Task: estimate the r²SCAN+rVV10 result for a substrate-free ZrO2 film with a thickness of 8 cation layers, cut parallel to the (011) plane of the polar Pca21 crystal (polar axis along c, 1×2 supercell, 1 O²⁻ transferred from the negative to the positive surface per 76 Å²) (remark: not checked against measurements).
Answer: effective coordination number in cation layer 1 (counted from the polarization's positive face) 5.1, effective coordination number in cation layer 2 (counted from the polarization's positive face) 6.7, effective coordination number in cation layer 3 (counted from the polarization's positive face) 6.9, effective coordination number in cation layer 4 (counted from the polarization's positive face) 6.8, effective coordination number in cation layer 5 (counted from the polarization's positive face) 6.7 and effective coordination number in cation layer 6 (counted from the polarization's positive face) 6.5

Task: estimate the RPBE//PBE0-D3(BJ) result for the gas-phase reaction Rh(acac)(cod) → Rh(CH3)(cod) + CH3C(O)CHCO (acac: acetylacetonate, cod: 1,5-cyclooctadiene) (remark: the same calculation in ωB97M-V missed its lab check on main-group barriers; the saddle lies below the separated products; a bond opens before this saddle, over an unknown barrier).
Answer: activation enthalpy at 298 K (one step) 165.5 kJ/mol

Task: estimate the DFT (LDA) result for non-polar orthorhombic (Pbcn) HfO2 with Sc on 12.5% of the cation sites and Nb on 12.5% of the cation sites (stress-free, one quasi-random Hf24Sc4Nb4O64 cell) (remark: not checked against measurements).
Answer: shortest edge of the pseudocubic cell 4.848 Å, middle edge of the pseudocubic cell 5.131 Å and longest edge of the pseudocubic cell 5.642 Å

Task: estimate the r²SCAN molecular dynamics result for the recoil ejection of Br from the surface of Si(111), with one H on each top Si atom, then modified (H replaced by Br: 0.9 per nm²) (kick along the outward normal to the Br atom, which has 1 Br-Si bond to the surface and is outermost, 1.15 nm² cell at 0 K, one trajectory after a recoil of 4.775 eV).
Answer: magnetic moment within the Br's atomic spheres (at 16.19 fs) 0.00 μB, magnetic moment within the Br's atomic spheres (at 33.79 fs) 0.00 μB, magnetic moment within the Br's atomic spheres (at 55.79 fs) 0.00 μB, magnetic moment within the Br's atomic spheres (at 82.19 fs) 0.00 μB and magnetic moment within the Br's atomic spheres (at 115.19 fs) 0.40 μB